DFT results

Calculations on PtRu7 (P4/mmm) with DFT-r2SCAN (remark: doubtful) yield a refractive index n (λ = 589 nm) of 3.564.
Calculations on GePb5C5Sn (Pmm2) with DFT-r2SCAN (remark: doubtful) yield a refractive index n (λ = 589 nm) of 3.308.
Calculations on GaCr2 (I4/mcm) with DFT-PBEsol (remark: doubtful) yield a refractive index n (λ = 589 nm) of 4.006 and a k (589 nm) of 4.019.
With DFT-PBEsol, we obtain for Co5PtMo2 (Amm2) (remark: doubtful: two programs disagree under PBEsol) a refractive index n (λ = 589 nm) of 4.503, a k (589 nm) of 4.960 and a k (193 nm) of 2.013.
With TM, we obtain for SnPbGa2Rb2 (P4mm) a refractive index n (λ = 589 nm) of 3.061, a refractive index n (λ = 193 nm) of 0.379 and a k (193 nm) of 1.454.
Calculations on Pd5YSe (P4/mmm) with DFT-r2SCAN (remark: doubtful) yield a refractive index n (λ = 589 nm) of 2.855 and a k (589 nm) of 2.980.
Calculations on Ag4Ge (P4/nbm) with DFT-PBEsol (remark: doubtful: two programs disagree under PBEsol) yield a refractive index n (λ = 589 nm) of 2.708, a k (589 nm) of 4.253 and a refractive index n (λ = 193 nm) of 0.996.
Calculations on Pb3CdSe4 (Amm2) (at 4 GPa) with r2SCAN+rVV10 (remark: doubtful) yield a refractive index n (λ = 589 nm) of 4.933 and a k (589 nm) of 1.759.
Calculations on CuAlW (I4mm) with DFT-PBEsol (remark: doubtful: two programs disagree under PBEsol) yield a refractive index n (λ = 589 nm) of 4.347 and a k (193 nm) of 2.474.
Calculations on Nb (niobium metal) (Im-3m) (+0.8% biaxial strain in the (110) plane) with DFT-r2SCAN (remark: doubtful: two programs disagree under PBEsol) yield a refractive index n (λ = 589 nm) of 2.961. Experiment gives unstrained Nb (Im-3m) a refractive index of 3 (at 632.8 nm, ellipsometry).
Calculations on Al5N3As2 (I4/mmm) with MS-B86bl (remark: doubtful) yield a refractive index n (λ = 589 nm) of 3.035 and a k (193 nm) of 2.135.
With DFT-PBEsol, we obtain for SnRb2SeTe (P2_1/m) a refractive index n (λ = 589 nm) of 2.529, a k (589 nm) of 0.657, a refractive index n (λ = 193 nm) of 1.281 and a k (193 nm) of 1.314.